## vacuum-separated HfO$_2$ (101) slab containing 6 cation planes and constructed from the tetragonal structure (space group P42/nmc), indexed on a 3.6 × 3.6 × 5.2 Å cell, with 2 H2O taken up on each face, doped with 1 Si for Hf per 45 Å² cell, dopants in the middle layers
PBEsol on r2SCAN+rVV10 geometries results
remark: not checked against measurements
solution energy with α-cristobalite consumed and monoclinic HfO$_2$ released: 0.768 eV per Si